| Formula | Case | Theory | Remark | Result |
|---|---|---|---|---|
| hydroxylated (0001) surface of wurtzite ZnO with 5.6 bridging OH groups per nm² | F atom (bonded to B, and to Zn of the surface; one of 2 alike) of intact adsorbed BF3, adsorption density 0.92 nm⁻² | HSE06 ΔSCF on r²SCAN+rVV10 geometries | not checked against measurements; the slab has an unscreened polarization field; a bond of the surface opens | F 1s binding energy minus that of F bonded to B in gaseous BF$_3$ -5.53 eV |
| clean (001)-oriented C54 TiSi$_2$ surface | F atom (bonded to C, and to Ti of the surface; F-C 1.57 Å, F-surface Ti 2.10 Å; one of 2 alike) of intact adsorbed hexafluorobutadiene, adsorption density 0.64 nm⁻² | r²SCAN ΔSCF on r²SCAN+rVV10 geometries | not checked against measurements; the thin slab distorts; the surface is metastable, as it has a lower form; at best metastable, as a reacted form is lower | ΔE$_B$(F 1s) + Φ(adsorbate-free surface), relative to the average over 2 F bonded to C in gaseous C$_4$F$_6$ -4.85 eV; initial-state part of the F 1s shift (relative to F bonded to C in gaseous C4F6, a mean over 2 such atoms, after adding the adsorbate-free surface's work function) -0.76 eV; final-state (screening) part of the F 1s shift (relative to F bonded to C in gaseous C4F6, a mean over 2 such atoms, after adding the adsorbate-free surface's work function) -4.09 eV |
| hydroxylated monoclinic HfO2(-111), with 2.3 terminal OH, 2.3 bridging OH and 2.3 H2O per nm² | F atom (bonded to Mo; accepting an H bond from O) of intact adsorbed MoF6, coverage 0.76 per nm² | r²SCAN ΔSCF on r²SCAN+rVV10 geometries | not checked against measurements; a bond of the surface opens; less sure, as electrons probably drifted into a level that the hole pulls down | F 1s binding energy minus that of F bonded to Mo in gaseous MoF$_6$ -3.00 eV; final-state relaxation contribution to the F 1s chemical shift from fluorine bonded to molybdenum in the free MoF$_6$ molecule -1.62 eV |
| chlorinated rutile TiO2(110), with 2.6 terminal Cl and 2.6 bridging Cl per nm² | F atom (bonded to Ti of the surface) of reacted F2 (split into 2 × F (on Ti)), adsorption density 0.87 nm⁻² | HSE06 ΔSCF on r²SCAN+rVV10 geometries | not checked against measurements; other products may be lower | ΔBE(F 1s) vs. F bonded to F in F$_2$(g) -6.26 eV |
| adsorbate-free Co (0001) facet | F atom (bonded to W, and to Co of the surface; F-W 1.94 Å, F-surface Co 2.14 Å; one of 2 alike) of intact adsorbed WF6, adsorption density 1.19 nm⁻² | r²SCAN ΔSCF on r²SCAN+rVV10 geometries | not checked against measurements; partly dissociated, with a bond stretched by over 18% | F 1s binding energy shift relative to F bonded to W in gas-phase WF$_6$ (work function of the adsorbate-free surface added) -4.08 eV; F 1s BE shift, initial-state part (adsorbate-free surface WF added, reference: F bonded to W in gas-phase WF$_6$) -1.14 eV; electronic relaxation part of the work-function-corrected fluorine 1s XPS shift vs. F attached to W in WF$_6$ vapour (Φ of the adsorbate-free surface added) -2.94 eV |
| p(2×2) asymmetric-dimer phase of clean Si$_{0.5}$Ge$_{0.5}$(100) | F atom (in F3S; bonded to S; F-S 1.75 Å; one of 2 alike) of reacted SF6 (split into F3S (on Ge), F (on Ge) and 2 × F (on Si)), adsorption density 0.82 nm⁻² | r²SCAN ΔSCF on r²SCAN+rVV10 geometries | not checked against measurements; one random arrangement of the alloy; other products may be lower | F 1s binding energy minus that of F bonded to S in gaseous SF$_6$ -5.83 eV; initial-state component of the F 1s binding energy shift with respect to F bound to S in gaseous SF$_6$ -2.66 eV; final-state relaxation contribution to the F 1s chemical shift from fluorine bonded to sulfur in the free SF$_6$ molecule -3.17 eV |
| bare TiN(100) surface | F atom (bonded to C) of intact adsorbed CF, adsorption density 0.86 nm⁻² | r²SCAN ΔSCF on r²SCAN+rVV10 geometries | not checked against measurements; at best metastable, as a reacted form is lower | F 1s binding energy shift relative to F bonded to H in gas-phase HF (work function of the adsorbate-free surface added) -6.07 eV; F 1s BE shift, initial-state part (adsorbate-free surface WF added, reference: F bonded to H in gas-phase HF) -1.00 eV; electronic relaxation part of the work-function-corrected fluorine 1s XPS shift vs. F attached to H in HF vapour (Φ of the adsorbate-free surface added) -5.07 eV |
| hexagonal La$_2$O$_3$ | Hf–F defect pair (Hf$_{La}$–F$_{O}$), charge +2, on the O site with 6 La at 2.73 Å, atom: F with 5 La at 2.64 to 2.76 Å, 6 O at 2.96 to 3.19 Å and 1 Hf at 3.24 Å, part of the defect | r²SCAN ΔSCF | such values missed their lab check, which had only other elements | F 1s XPS chemical shift vs. F on the O site (q = +1) -0.13 eV; initial-state term of ΔE$_B$(F 1s) (reference: F on the O site, defect charge +1) -0.13 eV; final-state relaxation contribution to the F 1s BE shift (reference: F on the O sublattice at charge +1) 0.00 eV |